Computed values

- orthorhombic TiNb4VN6 in No. 25: DFT (r2SCAN) E_form -1.29 eV atom⁻¹